Simulation summary

| Crystal | Symmetry | Case | Theory | Remark | Result |
|---|---|---|---|---|---|
| CuAu-type In0.5Ga0.5As | - | H-Be pair (H_i–Be_Ga), In and Ga in alternate (001) planes (the real alloy is mostly random), charge 0, Cs symmetry, local vibrational mode: the highest of 6, mainly a stretch of As-H | HSE06 at r2SCAN's lattice | the cell may be too small | harmonic frequency calculated in the 64-atom host supercell with one k-point 2074 1/cm |
| an SnS-type monolayer of Ge2STe (Ge and S above, Ge and Te below) | - | uniform polarization reversal at fixed lattice | DFT (LDA) | not checked against measurements; the gap closes away from the polar form, so it's sensitive to the k-mesh | polarization switching barrier 92.11 meV per 4-atom cell |
| product complex for the gas-phase abstraction reaction MoF5 + SiCl3 → MoF4 + SiCl3F | - | triplet state | PBE0-D3(BJ)//ωB97X-D3(BJ) | not checked against measurements | H − H(separated reactants) at 298 K -266.3 kJ/mol |
| Hf diffusion along the coincidence interface of Cu(111) with Ta-terminated WC-type TaN(0001) | - | surface cell ratio 4:3, misorientation 30°, ε1 = -0.6% and ε2 = -0.6% in TaN | DFT (r2SCAN) | this method missed its lab check; an idealized interface; may depend on the cell's width | activation energy Q for diffusion parallel to [-101], incl. any defect formation 0.94 eV; activation energy Q for diffusion parallel to [1-21], incl. any defect formation 0.94 eV; change in diffusion activation energy from bulk to boundary (direction of lowest activation energy) -0.70 eV; segregation-corrected activation energy difference, Q_gb + E_seg − Q_bulk (easiest direction) -0.86 eV |
| vacuum-separated HfO2 (110) slab containing 6 cation planes and constructed from the tetragonal structure (space group P42/nmc) | - | indexing cell 3.6 Å × 3.6 Å × 5.2 Å, NH3 uptake of 1 per 26 Å² per side | r2SCAN+rVV10 | the same calculation in HSE06 missed its lab check; it may have no barrier to the lower form; sensitive to the arrangement of H; only metastable; the k-mesh can miss a band edge | bulk-referenced ionization potential (average of the two surfaces) 6.74 eV |
| gas-phase abstraction Ti(N(CH3)2)2Cl2 + Cl → Ti(CH3NCH2)(N(CH3)2)Cl2 + HCl | - | - | ωB97M-V//ωB97X-D3(BJ) | this method missed its lab check on transition metals' reaction enthalpies | enthalpy of reaction at 298 K -125.2 kJ/mol; ΔG_rxn (100 °C, 1 bar) -136.2 kJ/mol; ΔG_rxn (200 °C, 1 bar) -138.7 kJ/mol; ΔG_rxn (300 °C, 1 bar) -141.0 kJ/mol; ΔG_rxn (400 °C, 1 bar) -143.3 kJ/mol |
| Ta2Si (ditantalum silicide) | I4/mcm | free-standing (100) slab, 1.03 nm thick,, 10 atomic layers, Si-terminated on both sides, T = 300 K, transport along [001] | RPBE on rescaled r2SCAN geometries | not checked against measurements | width-normalised ballistic conductance for a chemical potential shift of -0.2 eV 7.47 G₀/nm; width-normalised ballistic conductance for a chemical potential shift of -0.1 eV 7.53 G₀/nm; width-normalised ballistic conductance for a chemical potential shift of +0.1 eV 6.87 G₀/nm; width-normalised ballistic conductance for a chemical potential shift of +0.2 eV 7.18 G₀/nm |
| gas-phase dissociative ionization e⁻ + SiMe3(iBu) → SiMe3 + iBu⁺ (rearranged) + 2 e⁻ | - | - | CCSD(T)//ωB97X-D3(BJ) | not checked against measurements | thermochemical reaction threshold ΔE(0 K) 10.40 eV |
| clean 4H-SiC(11-20) surface | - | C atom (in CH3; bonded to 3 H, and to Si of the surface) of reacted SiMe3Cl (split into C2H6ClSi (on C and Si) and CH3 (on Si)), coverage 0.93 × 10¹⁴ cm⁻² | PBEsol ΔSCF on r2SCAN+rVV10 geometries | its lab check passed, but had no case like this; other products may be lower | binding energy E_b of the carbon 1s level with respect to the vacuum level of the surface without adsorbates (calibrated to one measured line) 288.85 eV; C 1s relative binding energy (substrate line set to zero) 0.75 eV |
| GeAsSe | Pnna | interstitial Au atom (Au_i), under the most favourable growth conditions for the dopant, Δμ_Au = -0.03 eV relative to the elemental phase | r2SCAN+rVV10 with HSE06 band edges | a lower state may be missing; the defect may not keep this charge in a larger cell; not checked against measurements | defect formation energy at the valence band maximum (q = +2) 0.01 eV |
| a-InZnO (In:Zn = 1:3) | - | Zn atom (bonded to 4 O; 3.82 Å from the defect) at an O vacancy (charge 0; the missing O was bonded to 1 In and 3 Zn; nearest metals Zn at 1.8 Å, Zn at 1.9 Å, In at 2.2 Å, Zn at 2.8 Å and Zn at 3.4 Å) | DFT (r2SCAN) | not checked against measurements; a learned potential made the glass; with the core hole its sign may differ | initial-state ΔBE(Zn 1s) vs. the Zn mean in the defect-free film -0.25 eV; defect-induced initial-state shift in the Zn 1s binding energy of the same atom 0.05 eV |
| one Ge interstitial in hydrogenated amorphous silicon carbide, a-SiC:H, at 42% H | - | net charge 0, mean of per-cell minimum-energy sites | DD-PBE0 on r2SCAN geometries | not checked against measurements; the glass is a bond-switching model | formation energy with μ_Ge set to the energy of an isolated Ge atom -2.65 eV |
| gas-phase reaction TiCl4 + NH3 → TiCl3(NH2) + HCl | - | - | PBE0-D3(BJ) | not checked against measurements | reaction entropy change at 298 K, 1 bar 22 J/(mol K) |
| SiO2(101) surface (α-cristobalite) bearing 4.9 OH/nm² as single silanols | - | reaction O-V(NMe2)3* → O-V(NMe2)(NMeCH2)* + HNMe2 (hydrogen transfer between ligands; following O-H* + V(NMe2)4 → O-V(NMe2)3* + HNMe2; the grafted V is bonded to one O of the surface), periodic surface cell, 1.63 nm² | RPBE//r2SCAN+rVV10 | not checked against measurements; the reference surface isn't in its lowest form | desorption energy of the volatile product 0.09 eV |
| a-InGaO (In:Ga = 1:2) | - | In atom (with a share of the trapped electrons; neighbours O at 2.10, 2.10 and 2.17 Å; nearest metal Ga at 2.50 Å; 4.76 Å from the defect) at interstitial H (charge -1; as a hydroxyl; nearest metals Ga at 2.3 Å, Ga at 2.4 Å, Ga at 2.6 Å, Ga at 3.0 Å and In at 3.3 Å) | HSE06 ΔSCF on r2SCAN geometries | not checked against measurements; a learned potential made the glass; metals trap two of the electrons, and in HSE06 such forms are almost never as stable as charge +1; without the cell's charged background, about 0.2 eV higher per unit of positive charge | indium 3d core-level binding energy minus its mean value in the film without defects -0.14 eV |
| amorphous In-Ga oxide (In:Ga = 2:1) | - | O atom (bonded to 3 In and 1 Ga at 2.08 to 2.27 Å), defect-free, quenched sample 6 | LAK on r2SCAN geometries | such values missed their lab check; a learned potential made the glass | oxygen-17 quadrupolar coupling C_Q 2.13 MHz |
| the reaction Ta(NH2)(Cp)* + H* → Ta(NH2)* + CpH* on N-terminated ε-TaN(10-11) | - | - | r2SCAN+rVV10//rev-vdW-DF2 | this method puts whole depositions too far uphill | reaction energy relative to isolated adsorbed species, without coadsorbate interactions 1.34 eV |
| reaction of HfFI3 with HI to form HfI4 and HF in the gas phase | - | - | ωB97X-D3(BJ) | - | ΔS_r(T = 298 K, P = 1 bar) -24.1 J/(mol K); vibrational zero-point term in Δ_rH 6.5 kJ/mol |
| amorphous Si3N4 with 4.3 NH2/nm² and 4.3 NH/nm² | - | band of the bend of NH bonded to Hf and Si (mixed with the Si-N stretch of NH bonded to Hf and Si; Hf-N stretch of NH bonded to Hf and Si; one mode per cell) at the reacting site after the step N-H* + HfCl4 → N-HfCl3* + HCl, supercell cross-section 1.2 nm² | rev-vdW-DF2 | not checked against measurements; one small patch, and a learned potential made the glass; the product may have lower forms | infrared band strength per cell for out-of-plane polarisation 140 km/mol |
| In2O3(111) (bixbyite, clean surface) | - | C atom (bonded to N and 2 C) of intact adsorbed aniline, coverage 0.56 × 10¹⁴ cm⁻² | r2SCAN+rVV10 | - | bond length d(C-N) 1.40 Å; internuclear distance of the carbon-carbon bond 1.40 Å; vertical offset Δz from the highest non-H atom of the pre-adsorption surface 1.6 Å |
| isolated Ag adatom on strained Ti(0001) (in-plane ε_xx = ε_yy = −3%) | - | - | r2SCAN+rVV10 | not checked against measurements; a barrier under about 0.01 eV isn't resolved; the clean slab's structure differs between functionals | E_a for hopping along the fast-diffusion direction 0.007 eV |
| PtAl2 (platinum dialuminide) | Fm-3m | vacancy-mediated migration of Nb, substitutional on the Al site, paired with V_Al | DFT (r2SCAN) | - | Bader charge on Nb in the most stable configuration 1.40 e; magnetic moment of the niobium atom in the minimum-energy configuration 0 μ_B; ΔV_rel (ground state) -1.3 Å³; nearest niobium-platinum separation in the lowest-energy state 2.55 Å; nearest niobium-aluminum separation in the lowest-energy state 2.97 Å |
| the reaction CH3NCH* → CH3NC* + H* on Si-terminated Mo5Si3(110) | - | - | harmonic transition-state theory on rev-vdW-DF2 | this method missed its lab check on barriers; the barrier may be too low, as DFT didn't follow the whole path; a much lower path may exist | log10 of the rate constant of the forward reaction in s⁻¹ at 200 °C 2.8; log10 of the rate constant of the forward reaction in s⁻¹ at 300 °C 4.9; log10 of the rate constant of the forward reaction in s⁻¹ at 400 °C 6.4; log10 k_b (s⁻¹ per site, unit coverages) at 300 °C 5.9 |
| w-AlN with 6.25% Hf and 2.08% compensating vacancies on the cation sublattice | - | film orientation (0001), +3% biaxial strain, single quasi-random Al44Hf3N48 supercell, lowest unconstrained path located for switching 48 formula units | DFT (r2SCAN) | not checked against measurements | polarization switching barrier 64.4 meV per formula unit |